DFT results

At the DFT-PBE level, bismuth niobium bromide (Bi₂NbBr₂) (Immm) shows a density of 6.01 g/cm³, an E_hull (compound itself excluded from the hull) of 330 meV/atom, a cohesive energy of the solid of 3.17 eV atom⁻¹ and an electronic DOS g(EF) of 0.52 per eV per atom.

At the r²SCAN+rVV10 level, Hf₂SrO₄F₂ (Immm) shows a density of 8.24 g/cm³ and a cohesive energy of the solid of 6.95 eV atom⁻¹.

According to r²SCAN+U, silver chromium fluoride (Ag₃Cr₂F₁₂) (P-3) has a density of 3.10 g/cm³.

At the DFT-r2SCAN level, cesium iron fluoride (CsFeF₄) (I4₁/a) shows a density of 3.58 g/cm³, an E_hull (compound itself excluded from the hull) of 94 meV/atom and a cohesive energy of the solid of 4.22 eV atom⁻¹.

According to r²SCAN+rVV10, potassium thallium lead sulfide (KTlPb₂S₃) (P2₁/m) has a density of 6.18 g/cm³ and a cohesive energy of the solid of 3.40 eV atom⁻¹.

At the DFT-PBE level, VCrB3 (Cmcm) shows a density of 5.59 g/cm³, a cohesive energy of the solid of 6.31 eV atom⁻¹ and an electronic DOS g(EF) of 0.53 per eV per atom.

According to DFT-r2SCAN, germanane (GeH) (P63mc) has a density of 3.31 g/cm³, an E_hull (compound itself excluded from the hull) of 98 meV/atom and a cohesive energy of the solid of 3.01 eV atom⁻¹.

According to DFT-r2SCAN, lutetium nickel aluminum hydride (Lu₃Ni₃Al₃H₂) (P-62m) has a density of 8.31 g/cm³, an E_hull (compound itself excluded from the hull) of 58 meV/atom, a cohesive energy of the solid of 4.47 eV atom⁻¹ and an electronic DOS g(EF) of 0.56 per eV per atom.